RbIr2O6 (Fd-3m) by DFT-PBE => formation energy -0.93 eV/atom